Calculations on trigonal WTiSi2C4(11-20) surface (space group P3m1) (7.9-Å-thick slab) with DFT-HSE06 yield a density of states within about 0.2 eV of the Fermi level of 0.216 states/eV per atom.